{"formula": "SnHg3S4", "sg": "I-42m", "case": "(100) surface, 12.0 Å film", "xc": "HSE06", "theoretical direct gap Eg,dir [eV]": 1.303}